Calculated properties

crystal; system; functional; remark; log10 of the reaction probability at 400 °C
pristine (100) surface of TiN; "reaction [C6H5N]H* + WOCl4 → [C6H5N]WOCl3* + HCl at a full inhibitor layer of aniline (bound by aniline → C6H6N* + ½ H2; 4.5 per nm²), less one molecule per cell,, 1.78 nm² cell, gas at 10 Pa"; transition-state theory on r²SCAN+rVV10; "not checked against measurements; an upper limit; with estimated vibrations"; 0.0